Relaxed structures from a DFT study of O3 adsorbed on Rh(211) precovered with 1.7 (EtCp) per nm²

They can include metastable forms and reference structures, such as a clean host or a free molecule. Learned potentials proposed many of the starting structures, and made any amorphous part.

A slab (C21H27O3Rh120), relaxed in rev-vdW-DF2 with the first 60 atoms held:
171
Lattice="13.4753 0 0 -2.6951 13.2031 0 0 0 25" pbc="T T F"
Rh 6.738 0 6
Rh -0.27 1.32 6
Rh 6.199 2.641 6
Rh -0.808 3.961 6
Rh 5.66 5.281 6
Rh -1.347 6.601 6
Rh 5.121 7.922 6
Rh -1.887 9.242 6
Rh 4.582 10.562 6
Rh -2.426 11.883 6
Rh 2.156 0.44 6.778
Rh 8.624 1.76 6.778
Rh 1.617 3.081 6.778
Rh 8.085 4.401 6.778
Rh 1.078 5.721 6.778
Rh 7.546 7.042 6.778
Rh 0.539 8.362 6.778
Rh 7.007 9.682 6.778
Rh 0 11.002 6.778
Rh 6.468 12.323 6.778
Rh 11.05 0.88 7.556
Rh 4.043 2.2 7.556
Rh 10.511 3.521 7.556
Rh 3.504 4.841 7.556
Rh 9.972 6.161 7.556
Rh 2.965 7.482 7.556
Rh 9.433 8.802 7.556
Rh 2.426 10.122 7.556
Rh 8.894 11.443 7.556
Rh 1.887 12.763 7.556
Rh 0 0 8.334
Rh 6.468 1.32 8.334
Rh -0.539 2.641 8.334
Rh 5.929 3.961 8.334
Rh -1.078 5.281 8.334
Rh 5.39 6.601 8.334
Rh -1.617 7.922 8.334
Rh 4.851 9.242 8.334
Rh -2.156 10.562 8.334
Rh 4.312 11.883 8.334
Rh 8.894 0.44 9.112
Rh 1.887 1.76 9.112
Rh 8.355 3.081 9.112
Rh 1.347 4.401 9.112
Rh 7.816 5.721 9.112
Rh 0.808 7.042 9.112
Rh 7.277 8.362 9.112
Rh 0.27 9.682 9.112
Rh 6.738 11.002 9.112
Rh -0.269 12.323 9.112
Rh 4.312 0.88 9.89
Rh 10.78 2.2 9.89
Rh 3.773 3.521 9.89
Rh 10.241 4.841 9.89
Rh 3.234 6.161 9.89
Rh 9.702 7.482 9.89
Rh 2.695 8.802 9.89
Rh 9.163 10.122 9.89
Rh 2.156 11.443 9.89
Rh 8.624 12.763 9.89
Rh 13.193 1.317 10.642
Rh 5.643 5.294 10.638
Rh 11.047 11.866 10.644
Rh 6.17 2.637 10.652
Rh 12.642 3.949 10.712
Rh 12.107 6.594 10.665
Rh 5.108 7.93 10.658
Rh 11.579 9.234 10.651
Rh 4.572 10.561 10.657
Rh 4.027 13.189 10.654
Rh 2.154 0.431 11.389
Rh 8.598 1.747 11.393
Rh 1.571 3.082 11.438
Rh 8.052 4.397 11.387
Rh 1.06 5.72 11.376
Rh 7.514 7.056 11.398
Rh 0.509 8.364 11.435
Rh 6.985 9.704 11.431
Rh -0.008 10.978 11.428
Rh 6.457 12.301 11.43
Rh 11.034 0.861 12.156
Rh 4.048 2.194 12.195
Rh 10.484 3.526 12.176
Rh 3.477 4.825 12.202
Rh 9.956 6.183 12.186
Rh 2.933 7.501 12.213
Rh 9.426 8.833 12.208
Rh 2.425 10.122 12.181
Rh 8.904 11.45 12.19
Rh 1.896 12.753 12.223
Rh -2.643 13.145 12.944
Rh 6.468 1.325 12.991
Rh 5.891 3.989 12.973
Rh 5.382 6.611 13.021
Rh 11.839 7.936 12.995
Rh 4.836 9.248 13.021
Rh 11.32 10.548 13.03
Rh 4.33 11.879 13.03
Rh 12.395 5.241 13.12
Rh 12.93 2.536 13.156
Rh 8.834 0.474 13.673
Rh 1.898 1.716 13.678
Rh 8.284 3.087 13.695
Rh 7.77 5.718 13.68
Rh 0.795 6.985 13.698
Rh 7.252 8.343 13.677
Rh -0.266 12.328 13.682
Rh 1.371 4.349 13.763
Rh 0.218 9.654 13.902
Rh 6.723 11.039 13.89
Rh 10.64 2.267 14.45
Rh 10.098 4.826 14.415
Rh 3.258 6.147 14.406
Rh 9.657 7.441 14.41
Rh 2.159 11.437 14.44
Rh 4.31 0.888 14.495
Rh 3.77 3.521 14.509
Rh 2.65 8.76 14.487
Rh 9.121 10.104 14.506
Rh 8.713 12.844 14.455
O 12.359 1.5 14.903
O -0.409 5.851 15.048
O 0.475 4.803 15.478
H 7.371 2.852 15.638
C 0.236 8.945 15.998
C 6.658 10.345 15.975
C 0.051 10.362 16.011
C 6.637 11.777 16.002
H -0.563 8.212 16.131
H 5.777 9.71 16.098
H -0.911 10.861 16.145
H 5.735 12.378 16.136
C 1.346 11 16.32
C 7.987 12.266 16.344
H 10.141 7.92 16.447
C 1.648 8.639 16.362
C 8.018 9.884 16.358
C 4.956 1.278 16.546
C 3.517 1.356 16.463
C 3.155 2.786 16.469
H 6.776 5.136 16.454
H 3.946 6.912 16.516
C 2.318 9.922 16.487
C 8.82 11.073 16.529
C 5.48 2.622 16.582
C 4.377 3.539 16.595
H 7.598 7.803 16.625
C 6.912 2.977 16.673
H 2.162 3.151 16.731
H 2.817 0.579 16.774
H 1.457 6.549 16.812
H 5.544 0.412 16.853
H 4.458 4.578 16.909
H 1.397 11.912 16.921
H 3.265 10.064 17.008
H 8.127 13.161 16.959
C 7.209 4.395 17.148
C 8.165 8.599 17.142
H 9.77 11.105 17.063
H 8.295 4.568 17.171
C 1.947 7.441 17.238
H 7.447 2.222 17.275
C 9.591 8.13 17.401
C 3.429 7.158 17.473
H 3.958 8.024 17.9
H 10.19 8.889 17.929
H 9.605 7.203 17.991
H 7.659 8.754 18.117
H 6.803 4.579 18.155
H 3.558 6.31 18.161
H 1.456 7.621 18.215

A slab (C21H27O3Rh120), relaxed in rev-vdW-DF2 with the first 60 atoms held:
171
Lattice="13.4753 0 0 -2.6951 13.2031 0 0 0 25" pbc="T T F"
Rh 6.738 0 6
Rh -0.27 1.32 6
Rh 6.199 2.641 6
Rh -0.808 3.961 6
Rh 5.66 5.281 6
Rh -1.347 6.601 6
Rh 5.121 7.922 6
Rh -1.887 9.242 6
Rh 4.582 10.562 6
Rh -2.426 11.883 6
Rh 2.156 0.44 6.778
Rh 8.624 1.76 6.778
Rh 1.617 3.081 6.778
Rh 8.085 4.401 6.778
Rh 1.078 5.721 6.778
Rh 7.546 7.042 6.778
Rh 0.539 8.362 6.778
Rh 7.007 9.682 6.778
Rh 0 11.002 6.778
Rh 6.468 12.323 6.778
Rh 11.05 0.88 7.556
Rh 4.043 2.2 7.556
Rh 10.511 3.521 7.556
Rh 3.504 4.841 7.556
Rh 9.972 6.161 7.556
Rh 2.965 7.482 7.556
Rh 9.433 8.802 7.556
Rh 2.426 10.122 7.556
Rh 8.894 11.443 7.556
Rh 1.887 12.763 7.556
Rh 0 0 8.334
Rh 6.468 1.32 8.334
Rh -0.539 2.641 8.334
Rh 5.929 3.961 8.334
Rh -1.078 5.281 8.334
Rh 5.39 6.601 8.334
Rh -1.617 7.922 8.334
Rh 4.851 9.242 8.334
Rh -2.156 10.562 8.334
Rh 4.312 11.883 8.334
Rh 8.894 0.44 9.112
Rh 1.887 1.76 9.112
Rh 8.355 3.081 9.112
Rh 1.347 4.401 9.112
Rh 7.816 5.721 9.112
Rh 0.808 7.042 9.112
Rh 7.277 8.362 9.112
Rh 0.27 9.682 9.112
Rh 6.738 11.002 9.112
Rh -0.269 12.323 9.112
Rh 4.312 0.88 9.89
Rh 10.78 2.2 9.89
Rh 3.773 3.521 9.89
Rh 10.241 4.841 9.89
Rh 3.234 6.161 9.89
Rh 9.702 7.482 9.89
Rh 2.695 8.802 9.89
Rh 9.163 10.122 9.89
Rh 2.156 11.443 9.89
Rh 8.624 12.763 9.89
Rh 11.028 11.883 10.633
Rh 13.186 1.31 10.677
Rh 6.182 2.637 10.662
Rh 12.65 3.958 10.661
Rh 5.637 5.282 10.662
Rh 12.113 6.599 10.652
Rh 5.1 7.918 10.663
Rh 11.566 9.246 10.672
Rh 4.562 10.562 10.661
Rh 4.026 13.199 10.657
Rh 2.135 0.441 11.393
Rh 8.612 1.74 11.423
Rh 1.605 3.085 11.397
Rh 8.067 4.391 11.397
Rh 1.052 5.721 11.424
Rh 7.526 7.039 11.395
Rh 0.516 8.349 11.418
Rh 6.979 9.687 11.395
Rh -0.028 10.995 11.405
Rh 6.441 12.325 11.42
Rh 11.04 0.878 12.182
Rh 4.052 2.205 12.196
Rh 10.519 3.513 12.2
Rh 3.507 4.846 12.229
Rh 9.97 6.163 12.201
Rh 2.964 7.473 12.186
Rh 9.422 8.799 12.164
Rh 2.437 10.113 12.195
Rh 8.864 11.437 12.186
Rh 1.895 12.78 12.204
Rh 6.471 1.332 13.002
Rh -0.536 2.621 13.03
Rh 5.935 3.98 13.02
Rh 12.391 5.283 13.027
Rh 5.385 6.601 13.049
Rh 11.855 7.93 13.014
Rh 4.859 9.233 13.037
Rh 11.31 10.576 13.036
Rh 4.326 11.893 13.033
Rh -2.682 13.185 13.06
Rh 1.859 1.757 13.677
Rh 8.33 3.11 13.681
Rh 1.318 4.372 13.683
Rh 7.795 5.739 13.697
Rh 7.252 8.364 13.685
Rh 0.258 9.709 13.683
Rh 6.706 10.963 13.69
Rh -0.213 12.342 13.694
Rh 8.867 0.414 13.844
Rh 0.737 7.052 13.819
Rh 10.187 4.869 14.418
Rh 2.14 11.436 14.404
Rh 10.707 2.199 14.462
Rh 3.737 3.478 14.474
Rh 3.138 6.146 14.469
Rh 9.677 7.472 14.488
Rh 2.629 8.8 14.455
Rh 9.146 10.084 14.48
Rh 8.589 12.728 14.5
Rh 4.312 0.869 14.554
O 10.533 11.821 14.625
C 8.985 0.485 15.996
C 0.835 7.185 15.975
O 9.82 8.814 15.981
H 6.573 1.798 16.193
C 1.843 6.141 16.241
H -0.219 7.048 16.248
H -0.305 11.894 16.206
H 7.96 0.243 16.299
H 1.203 0.944 16.314
C 9.561 1.827 16.265
C 5.491 1.872 16.258
C 4.773 3.147 16.315
H 11.392 4.543 16.271
C 1.514 8.469 16.273
H 3.455 11.014 16.333
C 7.378 12.73 16.291
H 8.943 2.686 16.536
C 3.382 2.824 16.512
H 1.557 5.123 16.503
O 11.026 8.98 16.511
C 11.271 0.264 16.572
C 3.274 1.354 16.615
C 10.961 1.7 16.587
H 5.266 4.09 16.562
C 3.097 6.764 16.555
C 2.898 8.222 16.586
H 0.952 9.356 16.571
H 7.187 11.704 16.61
C 4.604 0.814 16.654
H 12.859 2.612 16.912
H 4.867 8.993 16.864
C 2.002 0.671 17.03
H 2.636 3.47 16.975
H 2.196 13.032 17.018
H 9.471 13.052 17.042
H 3.935 6.286 17.069
C -0.616 12.358 17.163
C 11.837 2.682 17.325
C 11.375 4.135 17.311
C 3.866 9.115 17.317
C 3.496 10.593 17.363
H -1.592 11.924 17.417
H 10.357 4.254 17.71
H 2.515 10.75 17.84
H 12.046 4.773 17.904
H 4.246 11.171 17.924
H 0.109 12.056 17.936
H 1.695 1.115 18
H 11.912 2.338 18.376
H 3.956 8.733 18.353

A slab (C21H27O3Rh120), relaxed in rev-vdW-DF2 with the first 60 atoms held:
171
Lattice="13.4753 0 0 -2.6951 13.2031 0 0 0 25" pbc="T T F"
Rh 6.738 0 6
Rh -0.27 1.32 6
Rh 6.199 2.641 6
Rh -0.808 3.961 6
Rh 5.66 5.281 6
Rh -1.347 6.601 6
Rh 5.121 7.922 6
Rh -1.887 9.242 6
Rh 4.582 10.562 6
Rh -2.426 11.883 6
Rh 2.156 0.44 6.778
Rh 8.624 1.76 6.778
Rh 1.617 3.081 6.778
Rh 8.085 4.401 6.778
Rh 1.078 5.721 6.778
Rh 7.546 7.042 6.778
Rh 0.539 8.362 6.778
Rh 7.007 9.682 6.778
Rh 0 11.002 6.778
Rh 6.468 12.323 6.778
Rh 11.05 0.88 7.556
Rh 4.043 2.2 7.556
Rh 10.511 3.521 7.556
Rh 3.504 4.841 7.556
Rh 9.972 6.161 7.556
Rh 2.965 7.482 7.556
Rh 9.433 8.802 7.556
Rh 2.426 10.122 7.556
Rh 8.894 11.443 7.556
Rh 1.887 12.763 7.556
Rh 0 0 8.334
Rh 6.468 1.32 8.334
Rh -0.539 2.641 8.334
Rh 5.929 3.961 8.334
Rh -1.078 5.281 8.334
Rh 5.39 6.601 8.334
Rh -1.617 7.922 8.334
Rh 4.851 9.242 8.334
Rh -2.156 10.562 8.334
Rh 4.312 11.883 8.334
Rh 8.894 0.44 9.112
Rh 1.887 1.76 9.112
Rh 8.355 3.081 9.112
Rh 1.347 4.401 9.112
Rh 7.816 5.721 9.112
Rh 0.808 7.042 9.112
Rh 7.277 8.362 9.112
Rh 0.27 9.682 9.112
Rh 6.738 11.002 9.112
Rh -0.269 12.323 9.112
Rh 4.312 0.88 9.89
Rh 10.78 2.2 9.89
Rh 3.773 3.521 9.89
Rh 10.241 4.841 9.89
Rh 3.234 6.161 9.89
Rh 9.702 7.482 9.89
Rh 2.695 8.802 9.89
Rh 9.163 10.122 9.89
Rh 2.156 11.443 9.89
Rh 8.624 12.763 9.89
Rh 13.19 1.32 10.646
Rh 12.114 6.602 10.649
Rh 4.041 13.197 10.649
Rh 6.179 2.632 10.662
Rh 12.649 3.965 10.659
Rh 5.637 5.28 10.656
Rh 5.1 7.92 10.658
Rh 11.571 9.247 10.687
Rh 4.572 10.568 10.66
Rh 11.026 11.881 10.658
Rh 2.143 0.44 11.394
Rh 8.612 1.747 11.424
Rh 1.601 3.084 11.393
Rh 8.065 4.388 11.402
Rh 1.056 5.728 11.427
Rh 7.529 7.039 11.389
Rh 6.984 9.686 11.39
Rh -0.023 11 11.376
Rh 6.444 12.331 11.428
Rh 0.511 8.358 11.454
Rh 11.049 0.873 12.182
Rh 4.048 2.204 12.206
Rh 10.52 3.507 12.199
Rh 3.509 4.837 12.231
Rh 9.97 6.165 12.191
Rh 2.963 7.472 12.19
Rh 9.432 8.813 12.174
Rh 2.41 10.105 12.195
Rh 8.892 11.439 12.209
Rh 1.863 12.764 12.201
Rh 13.459 0.035 12.993
Rh 6.478 1.314 13.004
Rh -0.54 2.644 13.02
Rh 5.922 3.975 13.005
Rh -1.077 5.281 13.033
Rh 5.397 6.597 13.037
Rh 11.84 7.889 13.007
Rh 4.847 9.241 13.018
Rh 4.308 11.889 13.034
Rh 11.301 10.581 13.101
Rh 1.835 1.749 13.673
Rh 8.327 3.104 13.702
Rh 1.33 4.375 13.679
Rh 7.816 5.744 13.696
Rh 7.211 8.341 13.669
Rh 0.265 9.683 13.732
Rh 6.723 10.961 13.68
Rh -0.279 12.329 13.721
Rh 0.761 7.035 13.846
Rh 8.838 0.447 13.869
Rh 10.739 2.198 14.448
Rh 10.19 4.868 14.414
Rh 2.165 11.447 14.408
Rh 8.574 12.723 14.438
Rh 4.292 0.858 14.482
Rh 3.7 3.477 14.525
Rh 3.185 6.146 14.466
Rh 9.676 7.435 14.529
Rh 2.657 8.811 14.467
Rh 9.057 10.102 14.525
O -1.494 11.212 15.037
O -0.629 10.167 15.456
H 7.191 2.925 15.742
O 9.53 8.801 15.81
C 9.119 0.524 16.044
C 0.963 7.141 16.019
H 5.536 9.437 15.968
C 9.807 1.812 16.325
H 11.683 4.387 16.275
H 6.342 5.218 16.273
C 2.02 6.141 16.282
H -0.078 6.954 16.31
C 1.593 8.451 16.299
C 7.448 12.686 16.281
H 8.084 0.361 16.367
C 3.453 1.164 16.435
C 2.962 2.554 16.437
C 11.408 0.116 16.525
C 4.891 1.226 16.542
C 11.205 1.569 16.557
C 5.28 2.616 16.601
C 4.093 3.42 16.635
H 1.788 5.12 16.586
C 3.253 6.829 16.553
C 2.988 8.271 16.59
H 1.014 9.324 16.602
H 7.195 11.665 16.567
H 2.83 0.315 16.719
H -0.309 2.378 16.655
H 9.283 2.701 16.672
H 1.929 2.813 16.665
C 6.67 3.117 16.723
H 5.548 0.408 16.841
H 4.062 4.431 17.029
H 4.139 6.402 17.026
C 5.349 9.16 17.02
H 9.588 12.835 16.964
C 6.805 4.598 17.06
H 7.865 4.89 17.115
C 12.212 2.483 17.204
H 5.747 8.143 17.166
H 3.487 10.267 17.157
C 11.823 3.955 17.29
C 3.857 9.243 17.342
H 7.209 2.488 17.454
H 5.925 9.836 17.668
H -0.866 4.543 17.786
H 10.889 4.101 17.854
H 6.335 4.841 18.026
H 12.407 2.097 18.224
H 3.707 9.051 18.424

A slab (C21H27O3Rh120), relaxed in rev-vdW-DF2 with the first 60 atoms held:
171
Lattice="13.4753 0 0 -2.6951 13.2031 0 0 0 25" pbc="T T F"
Rh 6.738 0 6
Rh -0.27 1.32 6
Rh 6.199 2.641 6
Rh -0.808 3.961 6
Rh 5.66 5.281 6
Rh -1.347 6.601 6
Rh 5.121 7.922 6
Rh -1.887 9.242 6
Rh 4.582 10.562 6
Rh -2.426 11.883 6
Rh 2.156 0.44 6.778
Rh 8.624 1.76 6.778
Rh 1.617 3.081 6.778
Rh 8.085 4.401 6.778
Rh 1.078 5.721 6.778
Rh 7.546 7.042 6.778
Rh 0.539 8.362 6.778
Rh 7.007 9.682 6.778
Rh 0 11.002 6.778
Rh 6.468 12.323 6.778
Rh 11.05 0.88 7.556
Rh 4.043 2.2 7.556
Rh 10.511 3.521 7.556
Rh 3.504 4.841 7.556
Rh 9.972 6.161 7.556
Rh 2.965 7.482 7.556
Rh 9.433 8.802 7.556
Rh 2.426 10.122 7.556
Rh 8.894 11.443 7.556
Rh 1.887 12.763 7.556
Rh 0 0 8.334
Rh 6.468 1.32 8.334
Rh -0.539 2.641 8.334
Rh 5.929 3.961 8.334
Rh -1.078 5.281 8.334
Rh 5.39 6.601 8.334
Rh -1.617 7.922 8.334
Rh 4.851 9.242 8.334
Rh -2.156 10.562 8.334
Rh 4.312 11.883 8.334
Rh 8.894 0.44 9.112
Rh 1.887 1.76 9.112
Rh 8.355 3.081 9.112
Rh 1.347 4.401 9.112
Rh 7.816 5.721 9.112
Rh 0.808 7.042 9.112
Rh 7.277 8.362 9.112
Rh 0.27 9.682 9.112
Rh 6.738 11.002 9.112
Rh -0.269 12.323 9.112
Rh 4.312 0.88 9.89
Rh 10.78 2.2 9.89
Rh 3.773 3.521 9.89
Rh 10.241 4.841 9.89
Rh 3.234 6.161 9.89
Rh 9.702 7.482 9.89
Rh 2.695 8.802 9.89
Rh 9.163 10.122 9.89
Rh 2.156 11.443 9.89
Rh 8.624 12.763 9.89
Rh 11.03 11.887 10.644
Rh 6.718 0.004 10.666
Rh 13.187 1.326 10.65
Rh 6.191 2.635 10.658
Rh 12.655 3.961 10.654
Rh 5.642 5.267 10.66
Rh 12.106 6.604 10.652
Rh 5.095 7.908 10.652
Rh 11.559 9.26 10.685
Rh 4.556 10.558 10.651
Rh 2.143 0.447 11.412
Rh 8.614 1.768 11.431
Rh 1.606 3.072 11.411
Rh 8.073 4.377 11.418
Rh 1.052 5.716 11.401
Rh 7.517 7.015 11.401
Rh 0.506 8.365 11.399
Rh 6.979 9.671 11.387
Rh -0.04 11.009 11.42
Rh 6.451 12.324 11.397
Rh 11.056 0.887 12.214
Rh 4.058 2.198 12.192
Rh 10.515 3.522 12.187
Rh 3.506 4.832 12.202
Rh 9.968 6.154 12.206
Rh 2.953 7.492 12.205
Rh 9.412 8.779 12.175
Rh 2.419 10.126 12.193
Rh 8.889 11.417 12.174
Rh 1.905 12.765 12.232
Rh 0.02 0.069 12.949
Rh 6.465 1.328 13.021
Rh -0.546 2.671 13.033
Rh 5.933 3.945 13.029
Rh 12.382 5.301 13.015
Rh 5.367 6.57 13.028
Rh 11.847 7.939 13.021
Rh 4.853 9.235 13.002
Rh 4.337 11.89 13.013
Rh 11.286 10.642 13.164
Rh 8.92 0.372 13.679
Rh 1.307 4.439 13.679
Rh 7.782 5.734 13.677
Rh 0.786 7.057 13.7
Rh 7.211 8.338 13.661
Rh 0.235 9.671 13.687
Rh 6.7 10.969 13.681
Rh -0.24 12.315 13.684
Rh 1.839 1.785 13.793
Rh 8.317 3.056 13.87
Rh 10.249 4.838 14.438
Rh 3.173 6.157 14.407
Rh 8.714 12.689 14.431
Rh 4.241 0.882 14.48
Rh 10.734 2.139 14.491
Rh 3.695 3.531 14.489
Rh 9.623 7.47 14.492
Rh 2.697 8.797 14.509
Rh 9.053 10.018 14.517
Rh 2.19 11.406 14.479
O 10.314 11.525 14.873
C 1.862 1.842 15.934
C 8.219 2.39 15.955
C 8.221 3.823 16
H 7.331 1.765 16.063
H -0.469 4.149 16.088
H 7.334 4.45 16.105
O 9.431 8.649 16.092
C 2.879 0.809 16.209
H 0.81 1.663 16.185
H 4.942 9.343 16.15
C 3.888 9.617 16.189
C 3.411 11.008 16.225
C 9.58 1.933 16.304
C 2.512 3.132 16.261
H 0.237 7.142 16.295
C 9.569 4.29 16.355
H 4.565 5.671 16.403
H 4.085 11.857 16.351
H -0.098 12.985 16.444
H 1.939 4.014 16.549
H -0.483 9.556 16.524
C 4.112 1.45 16.574
C 3.882 2.904 16.629
C 10.398 3.092 16.559
C 2.017 10.965 16.587
H 9.77 0.952 16.745
C 2.822 8.767 16.657
O 10.549 8.715 16.803
C 1.642 9.566 16.758
H 9.709 5.197 16.955
H 2.922 7.745 17.019
H 4.932 0.975 17.119
C 12.612 4.22 17.117
H 1.455 11.766 17.066
H 5.798 3.61 17.248
H 12.116 5.196 17.206
C 0.285 9.122 17.192
H 12.143 2.102 17.293
C 0.086 7.617 17.284
C 11.642 3.079 17.404
C 4.429 5.282 17.435
C 4.739 3.789 17.493
H -0.941 7.397 17.602
H 3.392 5.487 17.745
H -0.022 4.206 17.826
H 0.785 7.149 17.997
H 5.097 5.852 18.097
H 0.088 9.589 18.178
H 11.319 3.137 18.463
H 4.619 3.439 18.538

A slab (C21H27O3Rh120), relaxed in rev-vdW-DF2 with the first 60 atoms held:
171
Lattice="13.4753 0 0 -2.6951 13.2031 0 0 0 27.5" pbc="T T F"
Rh 6.738 0 6
Rh -0.27 1.32 6
Rh 6.199 2.641 6
Rh -0.808 3.961 6
Rh 5.66 5.281 6
Rh -1.347 6.601 6
Rh 5.121 7.922 6
Rh -1.887 9.242 6
Rh 4.582 10.562 6
Rh -2.426 11.883 6
Rh 2.156 0.44 6.778
Rh 8.624 1.76 6.778
Rh 1.617 3.081 6.778
Rh 8.085 4.401 6.778
Rh 1.078 5.721 6.778
Rh 7.546 7.042 6.778
Rh 0.539 8.362 6.778
Rh 7.007 9.682 6.778
Rh 0 11.002 6.778
Rh 6.468 12.323 6.778
Rh 11.05 0.88 7.556
Rh 4.043 2.2 7.556
Rh 10.511 3.521 7.556
Rh 3.504 4.841 7.556
Rh 9.972 6.161 7.556
Rh 2.965 7.482 7.556
Rh 9.433 8.802 7.556
Rh 2.426 10.122 7.556
Rh 8.894 11.443 7.556
Rh 1.887 12.763 7.556
Rh 0 0 8.334
Rh 6.468 1.32 8.334
Rh -0.539 2.641 8.334
Rh 5.929 3.961 8.334
Rh -1.078 5.281 8.334
Rh 5.39 6.601 8.334
Rh -1.617 7.922 8.334
Rh 4.851 9.242 8.334
Rh -2.156 10.562 8.334
Rh 4.312 11.883 8.334
Rh 8.894 0.44 9.112
Rh 1.887 1.76 9.112
Rh 8.355 3.081 9.112
Rh 1.347 4.401 9.112
Rh 7.816 5.721 9.112
Rh 0.808 7.042 9.112
Rh 7.277 8.362 9.112
Rh 0.27 9.682 9.112
Rh 6.738 11.002 9.112
Rh -0.269 12.323 9.112
Rh 4.312 0.88 9.89
Rh 10.78 2.2 9.89
Rh 3.773 3.521 9.89
Rh 10.241 4.841 9.89
Rh 3.234 6.161 9.89
Rh 9.702 7.482 9.89
Rh 2.695 8.802 9.89
Rh 9.163 10.122 9.89
Rh 2.156 11.443 9.89
Rh 8.624 12.763 9.89
Rh 13.192 1.317 10.653
Rh 6.179 2.636 10.659
Rh 12.65 3.956 10.655
Rh 5.639 5.282 10.661
Rh 12.11 6.605 10.663
Rh 5.103 7.922 10.66
Rh 11.578 9.242 10.661
Rh 4.571 10.556 10.661
Rh 11.035 11.878 10.67
Rh 4.022 13.199 10.661
Rh 2.133 0.436 11.424
Rh 8.604 1.754 11.385
Rh 1.593 3.062 11.414
Rh 8.061 4.408 11.391
Rh 1.048 5.718 11.399
Rh 7.518 7.049 11.417
Rh 0.524 8.382 11.421
Rh 6.991 9.667 11.417
Rh -0.012 10.994 11.425
Rh 6.445 12.307 11.397
Rh 11.05 0.866 12.181
Rh 4.041 2.196 12.186
Rh 10.504 3.53 12.176
Rh 3.505 4.835 12.192
Rh 9.966 6.185 12.2
Rh 2.961 7.493 12.2
Rh 9.435 8.802 12.192
Rh 2.428 10.127 12.187
Rh 8.901 11.422 12.205
Rh 1.885 12.771 12.216
Rh 13.47 0.002 13.033
Rh 6.469 1.327 13.041
Rh 12.922 2.639 13.034
Rh 5.93 3.953 13.029
Rh 12.377 5.284 13.03
Rh 5.39 6.606 13.031
Rh 11.853 7.93 13.025
Rh 4.848 9.253 13.037
Rh 11.316 10.553 13.029
Rh 4.309 11.892 13.027
Rh 8.874 0.45 13.692
Rh 8.336 3.069 13.69
Rh 1.305 4.419 13.672
Rh 7.799 5.683 13.679
Rh 0.78 7.009 13.669
Rh 6.711 11.033 13.684
Rh -0.296 12.317 13.671
Rh 1.815 1.764 13.829
Rh 7.221 8.356 13.816
Rh 0.225 9.664 13.887
Rh 10.718 2.193 14.412
Rh 3.693 3.527 14.445
Rh 10.19 4.796 14.411
Rh 3.191 6.156 14.406
Rh 2.166 11.429 14.443
Rh 8.568 12.793 14.418
Rh 4.235 0.882 14.472
Rh 9.633 7.444 14.481
Rh 2.651 8.757 14.48
Rh 9.092 10.116 14.479
C 1.951 1.889 15.987
C 7.318 8.399 15.966
C 0.189 8.937 15.978
C 0.167 10.369 16.02
H -0.687 8.296 16.092
H 4.9 10.911 16.124
H -0.735 10.969 16.148
H 6.273 8.205 16.237
H 10.362 12.209 16.221
C 3.013 0.899 16.267
H 0.913 1.692 16.282
C 2.566 3.208 16.263
H 4.276 5.875 16.33
C 8.366 7.396 16.256
C 1.558 8.501 16.321
C 7.937 9.712 16.266
C 1.517 10.854 16.362
H 1.969 4.078 16.542
H 8.133 6.367 16.536
C 4.236 1.594 16.553
C 3.962 3.04 16.576
C 9.584 8.079 16.583
C 9.32 9.526 16.619
C 2.361 9.67 16.57
H 7.342 10.578 16.555
H 0.083 13.089 16.589
H 5.868 3.963 16.825
H 1.759 7.53 16.778
H 5.112 1.165 17.044
H 1.657 11.742 16.988
H 10.434 7.632 17.102
H 4.167 8.74 17.218
C 4.529 10.883 17.163
C 10.006 11.937 17.234
C 4.869 4.005 17.295
H 4.005 11.834 17.347
H 8.956 12.262 17.327
C 4.377 5.447 17.359
C 3.617 9.68 17.392
H 11.213 10.141 17.38
C 10.156 10.437 17.479
H 3.41 5.54 17.873
H 5.097 6.087 17.892
H 5.387 10.845 17.851
H 10.59 12.516 17.966
H 5.007 3.627 18.326
H 3.308 9.638 18.455
H 9.89 10.216 18.532
O 2.086 7.231 19.54
O 2.199 7.652 20.776
O 2.969 8.68 20.978
